Computed values

Q: What does DFT-r2SCAN give for intermetallic Mo₆CuPt [#200]?
A: The arithmetic mean of the Voigt and Reuss shear moduli is 105.3 GPa, the polycrystalline Young's modulus (Hill) is 279.3 GPa, the mixing energy relative to Mo₃Pt and Mo₃Cu in the Pm3̄n structure is -10.48 meV per atom, the VRH Poisson's ratio is 0.327, the polycrystalline longitudinal elastic wave velocity v_l is 5.971 km s⁻¹ and the transverse sound velocity v_t of the polycrystalline aggregate is 3.030 km s⁻¹.

Q: What does PET-OMAD-S (machine-learned potential) give for TiTa₂Ge₃Si₃ [#5]?
A: The arithmetic mean of the Voigt and Reuss shear moduli is 110.4 GPa, the polycrystalline Young's modulus (Hill) is 267.8 GPa and the VRH Poisson's ratio is 0.213.

Task: estimate the MACE-MPA-0 (machine-learned potential) result for Ti2NbPd8 [C2/m].
Answer: arithmetic mean of the Voigt and Reuss shear moduli 59.56 GPa, polycrystalline Young's modulus (Hill) 159.7 GPa, VRH Poisson's ratio 0.341, polycrystalline longitudinal elastic wave velocity v_l 4.951 km s⁻¹, transverse sound velocity v_t of the polycrystalline aggregate 2.433 km s⁻¹ and θ_D from elastic constants 325.5 K

Task: estimate the MACE-MPA-0 (machine-learned potential) result for the niobium tungsten silicide Nb₂WSi₂ [#127].
Answer: arithmetic mean of the Voigt and Reuss shear moduli 115.0 GPa, polycrystalline Young's modulus (Hill) 297.7 GPa, c11 404.3 GPa, c12 189.0 GPa, c13 181.4 GPa and c33 288.5 GPa